Calculated properties

Compound	Symmetry	System	observed	Theory	Remark	Result
InAlB4N3P3	No. 8	-	-	DFT (PBEsol)	-	mean bond length at the Al site for 2-fold coordination 1.873 angstrom; mean bond length at the In site for 2-fold coordination 2.097 angstrom
LaSbTe	No. 129	neutral V_La center, relative to the pure elements, supercell of 24 atoms	-	AM05	doubtful: it includes the strain energy of another functional's geometry	formation energy E_f 6.04 eV
hafnium trialuminide	No. 69	-	-	DFT (r2SCAN)	-	D(E) averaged from about 0.4 eV below to about 0.4 eV above EF 0.278 states/eV per atom
bcc wolfram	-	(111) surface plane, 16.4 Å thick layer	W (Im-3m): mean surface energy 2.9 J/m² (crystal-vapour)	EAM (force field)	-	specific surface energy 3.33 J/m^2
Al2CuMg	No. 63	neutral V_Al center, 32-atom simulation cell	-	DFT-LDA	-	D(E) averaged from about 0.4 eV below to about 0.4 eV above EF 0.306 states/eV per atom
Al2PAs	No. 160	(11-20) surface plane, 9.9 Å thick layer	-	PBE+D3	-	electron affinity (EA) 4.57 eV
Cd6SeS5	No. 157	-	-	PET-OMAD-S (machine-learned potential)	-	V/N 25.3 A^3/atom
aluminium trichloride	No. 12	2D sheet, 2L	-	vdW-DF-cx	-	electron effective mass m* 1.30 m₀
Pt2GeSi	No. 11	(010) surface plane, 5.5 Å thick layer	-	DFT (PBE)	-	D(E) averaged from about 0.2 eV below to about 0.2 eV above EF 0.464 states/eV per atom
Pt3Pd2	R-3m	(10-11) surface, 4.8 Å film	-	DFT (PBEsol)	doubtful: the average over energy may be far from the value at the Fermi level itself, and can even change the other way	D(E) averaged from about 0.2 eV below to about 0.2 eV above EF 1.808 states/eV per atom
GeC3	No. 115	-	-	PET-OMat-S (machine-learned potential)	-	bulk modulus 248 GPa
iron palladium	No. 166	-	-	SevenNet-l3i5 (machine-learned potential)	-	V/N 14.1 A^3/atom
Ba3SiO5	I4/mcm	Sb substituting for Si, 1 in 4	-	HSEsol	-	theoretical E_LUMO − E_HOMO 1.786 eV; total spin moment per cell 1 μ_B; maximum site-projected spin moment 0.246 μ_B
KMnFeAs2	Cmme	-	-	DFT (PBEsol)	-	D(E) averaged from about 0.4 eV below to about 0.4 eV above EF 0.638 states/eV per atom; near-EF spin polarization -35.36 %; maximum site-projected spin moment 1.650 μ_B
melonite (nickel ditelluride)	-	(10-10) surface plane, 6.7 Å thick layer	-	DFT (PBEsol)	doubtful	D(E) averaged from about 0.2 eV below to about 0.2 eV above EF 0.381 states/eV per atom
MnFe2Co2	Immm	(001) surface, 6.1 Å film	-	r²SCAN+rVV10	doubtful	work function 4.65 eV
CaMg9Co2	P6/mmm	-	-	DFT (PBEsol)	-	formation energy per atom 0.10 eV/atom
LuScTaNbO8	P2	-	-	DFT (PBE)	-	mean bond length at the Sc site for 6-fold coordination 2.152 angstrom
wurtzite boron monophosphide	No. 186	Ge_P center, site fraction 1/18	-	DFT (PBEsol)	-	lattice parameter a 3.185 angstrom; c 5.299 angstrom; doped-site bond distance d_avg, averaged over the 4 nearest neighbours 2.051 angstrom; ΔV/V (per-atom volumes) 0.765 %
Mo4AlS8	I-4m2	Sb substituting for S (3-fold site), 1 in 16	-	DFT (r2SCAN)	doubtful: the cell's symmetry or starting geometry may have kept it from a lower structure	substitution energy E_sub 2.54 eV
covellite copper(II) sulphide	-	(0001) surface plane, 22.0 Å thick layer	-	BLYP	-	theoretical band gap 0.00 eV
In3ScO6	No. 146	-	-	DFT (PBE)	doubtful	directionally averaged hole effective mass (harmonic mean) 2.012 m₀
In2GaAl2P5	R3m	(11-20) surface, 4.0 Å film	-	SevenNet-0 (machine-learned potential)	-	specific surface energy 0.52 J/m^2
AlGa3P2As2	No. 156	neutral V_Ga center (site 3 of 3), relative to the pure elements, supercell of 32 atoms	-	PBE+D3	doubtful: it includes the strain energy of another functional's geometry	formation energy E_f 3.55 eV
gold	No. 225	(001) surface plane, 10.3 Å thick layer	Au (fcc, Fm-3m): mean surface energy 1.4 J/m² (solid surface tension)	rSCAN	doubtful: it includes the strain energy of another functional's geometry	specific surface energy 1.03 J/m^2
AuAgS	No. 63	(100) surface plane, 4.5 Å thick layer	-	PET-OMat-S+D3(BJ) (machine-learned potential)	-	specific surface energy 0.47 J/m^2
hafnium(IV) silicate	No. 65	-	HfSiO4 (amorphous): band gap 6.0 eV	HSE06@PBE	-	theoretical band gap 3.78 eV
HfSi3O8	No. 12	neutral V_Si center (site 2 of 2), 24-atom simulation cell	-	DFT (PBE)	doubtful	total spin moment per cell 3.973 μ_B; maximum site-projected spin moment 0.299 μ_B
hcp elemental iron	No. 194	(0001) surface plane, 15.4 Å thick layer	Fe (Im-3m): mean surface energy 1.95 J/m²	DFT (PBEsol)	doubtful	specific surface energy 3.31 J/m^2
Sb4S3Te3	C2/m	(010) surface, 8.2 Å film	-	HSE06+D3(BJ)	-	theoretical minimum direct band gap 2.033 eV
Sn2CdTe3	No. 164	neutral Cd_i center, 24-atom simulation cell	-	DFT (PBE)	-	D(E) averaged from about 0.4 eV below to about 0.4 eV above EF 0.251 states/eV per atom
Co2FeMnB2	No. 42	-	-	DFT (PBE)	doubtful: it includes the strain energy of another functional's geometry	ΔH_mix relative to FeCoB (Fmmm) and MnCoB (Fmmm) -4.744 meV atom⁻¹